Simulation summary

| Compound | Symmetry | Theory | Formation energy [eV per atom] |
|---|---|---|---|
| sodium lithium gold oxide Na8Li3Au5O8 | Amm2, no. 38 | r2SCANh | -1.20 |